First-principles data

At the DFT-HSE06 level, an Al4NP3(11-20) slab in R3m, #160 (slab thickness = 5.5 Å) shows an ionization potential (IP) of 5.92 eV. At the DFT-PBEsol level, a nickel tungsten oxide(0 1 0) slab in P2_1/c, #14 (slab thickness = 4.7 Å) shows an ionization potential (IP) of 7.02 eV.